DFT results

## PbCd3S4 [Pm], neutral Cd-on-Pb antisite, 32-atom cell, from the pure elements
r²SCAN+rVV10 results
formation energy: -0.68 eV

## La5SnGe2 [Fmmm], neutral Sn vacancy, 32-atom cell, from the pure elements
r²SCAN+SOC results
formation energy: 3.54 eV